Computed values

DFT (r2SCAN) run on ErFe2Co3 [P6/mmm, #191] finished: mean energy of a set of vacancies = 2.45 eV